With r2SCAN, we obtain for a vacancy in diamond cubic silicon (net spin moment: 0 μB for charge 0, 1 μB for charge -1) (remark: the spin is unsure; such energies were too low in their lab check) a vertical emission energy if radiative (electron capture at charge 0) of 0.10 eV, a vertical photoionization energy (electron release from charge -1) of 0.35 eV, a vertical emission energy if radiative (hole capture at charge -1) of 0.42 eV and a vertical photoionization energy (hole release from charge 0) of 0.67 eV. With r2SCAN with HSE06 band edges, we obtain for Cr at the C position in 4H-silicon carbide (substitutional site 2a, coordination number 4 with Si ligands, mean bond length at the site 1.89 Å) (remark: a charge may not be stable; this method missed its lab check) a highest stable charge of 3 e. Calculations on gaseous RhF2 with r2SCAN-D4//PBE0-D3(BJ) yield an energy of the broken-symmetry doublet relative to the quartet of 21.8 kJ/mol. With HSE06, we obtain for GaN (wurtzite), Li content 4.17% and P content 4.17% of cation sites (fully relaxed, single Ga<sub>44</sub>Li<sub>2</sub>P<sub>2</sub>N<sub>48</sub> SQS) (remark: this method missed its lab check) a computed band gap (counting any defect levels) of 3.0 eV. Calculations on the reaction Co(iPr-amd)2* → Co(CH3CH(CH3)NC(CH2)NCH(CH3)CH3)(iPr-amd)* + H* on Si-terminated CoSi2(111) precovered with 5.4 Cl per nm² (1.49 nm² cell, iPr-amd: N,N'-diisopropylacetamidinate) with optB88-vdW//rev-vdW-DF2 (remark: the same calculation in rev-vdW-DF2 missed its lab check on clean surfaces' barriers; includes a transfer of charge that depends on the cell, and is probably overstated) yield an activation barrier from the adsorbed reactant of 1.55 eV. With rev-vdW-DF2, we obtain for an ordered monolayer of the carboxylic acid C12H22O2 (R-COOH → RCOO* + H*, R = undec-10-enyl, H* on a surface anion) on bare m-HfO<sub>2</sub>(-111) surface (Γ = 4.58 molecules nm⁻², 2/cell) (remark: this kind of calculation missed its lab check; such changes were mostly too negative) a change in work function on coating (the step in the vacuum level, with no band bending) of -1.23 eV. With r2SCAN, we obtain for a Ga atom (bonded to 4 O; 3.44 Å from the defect) at an O vacancy (charge +2; the missing O was bonded to 1 Ga and 2 Zn; nearest metals Zn at 2.5 Å, Zn at 2.5 Å, Ga at 2.9 Å, Ga at 3.1 Å and Ga at 3.4 Å) in amorphous GaZnO_x (Ga/Zn = 1/2) (remark: not checked against measurements; a learned potential made the glass; includes a lasting rearrangement of the glass; without the cell's charged background, about 0.2 eV higher per unit of positive charge; with the core hole its sign may differ) an initial-state Ga 1s binding-energy shift (relative to its element's mean in the defect-free film) of -0.15 eV and an initial-state Ga 1s binding-energy shift (relative to the same atom without the defect) of -0.20 eV. Calculations on the gas-phase reaction SbH2(OiPr) → SbH + iPrOH with ωB97M-V//PBE0-D3(BJ) (remark: not checked against measurements; the products need a change of spin) yield an activation enthalpy at 298 K (one step) of 192.9 kJ/mol, a Gibbs energy of activation at 298 K and 1 bar (one step) of 194 kJ/mol, a Gibbs energy of activation at 500 K and 1 bar (one step) of 194 kJ/mol and a Gibbs energy of activation at 700 K and 1 bar (one step) of 194 kJ/mol.